Q: What does r2SCAN give for Pd3Cu2Al [Cmmm]?
A: The volume-normalized absorption cross section of a small nanosphere in water (400–700 nm) is 22 μm²/μm³ and the volume-normalized absorption cross section of a small nanosphere in water (700–1350 nm) is 4.9 μm²/μm³.